First-principles data

Crystal  Symmetry  Case  Theory  Remark  Result
trigonal B₄N₂PAs  P3m1  (112̄0) surface plane, 4.4 Å film  r2SCAN meta-GGA  -  density of electronic states g(E) within roughly 0.2 eV on either side of the Fermi level 0.095 states/eV per atom
rhombohedral ordered In₀.₅Ga₀.₅As₀.₅Sb₀.₅  R3m  (112̄0) surface plane, 8.8 Å film  PET-MAD-S 1.6+D3(BJ) (machine-learned potential)  -  surface energy per unit area 0.68 J/m2
ordered W₀.₅Mo₀.₅S₂  -  Se_S (next to 1 Mo and 2 W) in a sheet, 1 in 24  GGA-PBEsol  -  calculated largest eigenvalue gap in the neighborhood of the Fermi level 1.800 eV; calculated highest occupied to lowest unoccupied eigenvalue gap 1.800 eV
monoclinic calcium magnesium chloride CaMgCl₄  C2/m  O_Cl (next to 1 Ca and 2 Mg), 1 in 24  PBE+D3(BJ)  -  net spin magnetization integrated over the cell 1 μ_B; largest local magnetic moment (spin contribution) 0.660 μ_B
hexagonal manganese boride MnB₂  P6/mmm  Cl_B, 1 in 16  GGA-PBEsol  -  ⟨d⟩ from the doped site to its 3 NNs 2.306 angstrom; ΔV/V (per-atom volumes) 10.96 %
tetragonal GeO₂  -  (1 0 0) surface plane, 11.1 Å film  r2SCAN meta-GGA  -  E_vac − E_VBM 8.83 eV
trigonal Cd₃Mg₃SeTe₅  P3m1  Cd_Mg× (site 1 of 3), 36-atom cell  r2SCAN meta-GGA  -  mean outward NN displacement Δr around the defect 0.043 angstrom; maximum atomic displacement in the host lattice 0.057 angstrom
MoSeTe  -  sheet  GGA-PBE  -  lattice parameter a 3.440 angstrom; thickness d from the bottommost to the topmost atom 3.487 angstrom
Ga4AlAs5  I-4  -  GGA-PBEsol  -  bulk modulus 71 GPa
trigonal ordered Hf₀.₅Ti₀.₅Te₂  P3̄m1  -  optB86b-vdW  -  density of electronic states g(E) within roughly 0.4 eV on either side of the Fermi level 0.399 states/eV per atom
monoclinic ordered Sn₀.₁Si₀.₄Ge₀.₅  Cm  Vac_Ge× (site 3 of 5), 30-atom cell  GGA-PBEsol  -  mean outward NN displacement Δr around the defect -0.527 angstrom; maximum atomic displacement in the host lattice 2.135 angstrom
Zn2In2Se3S  P4/mmm  -  GGA-PBEsol  -  density of electronic states g(E) within roughly 0.4 eV on either side of the Fermi level 0.216 states/eV per atom; polycrystalline shear modulus in the Voigt-Reuss-Hill approximation 34.08 GPa; Young's modulus (Voigt–Reuss–Hill average) 88.51 GPa; max. Γ phonon freq. (computed cell) 219.5 1/cm; Poisson's ratio νH in the Hill approximation 0.298; isotropic aggregate VP 4.335 km/s
orthorhombic titanium palladium aluminum arsenide TiPdAlAs  Pmn2₁  (1 0 0) surface plane, 3.6 Å film  PET-MAD-S 1.6 (machine-learned potential)  -  surface energy per unit area 1.15 J/m2
half-Heusler FeTiSb  -  Nb_Ti, 1 in 8  GGA-PBEsol  -  density of electronic states g(E) within roughly 0.4 eV on either side of the Fermi level 0.909 states/eV per atom; DOS spin polarization near EF -58.34 %; net spin magnetization integrated over the cell 6.612 μ_B; largest local magnetic moment (spin contribution) 1.079 μ_B
monoclinic VSeO₄  P2₁/c  -  GGA-PBEsol  -  largest local magnetic moment (spin contribution) 0.646 μ_B
Sc4InN5  Immm  (010) surface, 9.1 Å film  SevenNet-0+D3(BJ) (machine-learned potential)  -  surface energy per unit area 1.50 J/m2
CdZn4O5  Cm  neutral Zn vacancy (site 3 of 4), 30-atom cell  DFT-LDA  doubtful: the moment doesn't fit the electron count, so bands are partly filled on this k-mesh  net spin magnetization integrated over the cell 1.784 μ_B; largest local magnetic moment (spin contribution) 0.397 μ_B
trigonal ordered GaTe₀.₂₅Se₀.₅S₀.₂₅  P3m1  Zn_Ga (site 3 of 4), 1 in 16  PBE+D3(BJ)  -  lattice parameter a 3.807 angstrom; lattice parameter c 15.95 angstrom; ⟨d⟩ from the doped site to its 4 NNs 2.446 angstrom; ΔV/V (per-atom volumes) -1.494 %
orthorhombic GeCSi₄  C222₁  -  PET-OMAD-S (machine-learned potential)  -  polycrystalline shear modulus in the Voigt-Reuss-Hill approximation 71.98 GPa; Young's modulus (Voigt–Reuss–Hill average) 177.6 GPa; max. Γ phonon freq. (computed cell) 690.6 1/cm; Poisson's ratio νH in the Hill approximation 0.234; theoretical Vickers hardness (Hv, empirical model) 10.87 GPa; isotropic aggregate VP 7.868 km/s
AlGa2As3  Cmc21  -  PET-MAD-S 1.6+D3(BJ) (machine-learned potential)  -  ΘD (elastic) 338.9 K
tetragonal cadmium zinc sulfide CdZn₂S₃  I4̄m2  -  GGA-PBE  -  lattice parameter a 3.944 angstrom; lattice parameter c 16.98 angstrom
AgTlTe  Pnma  Cd substituting for Tl, 25% Cd  r2SCAN meta-GGA  -  lattice parameter a 9.099 angstrom; lattice constant b 4.771 angstrom; lattice parameter c 7.795 angstrom; ⟨d⟩ from the doped site to its 14 NNs 3.554 angstrom; ΔV/V (per-atom volumes) -1.057 %
gamma-Zn₈Cu₅  -  Cu_Zn× (11-fold site), 26-atom cell, Zn-rich  MACE-MPA-0 (machine-learned potential)  -  formation energy 0.29 eV
rhombohedral beryllium tin arsenide BeSnAs₂  R3m  (112̄0) surface plane, 7.9 Å film  DFT-LDA  -  EA 4.81 eV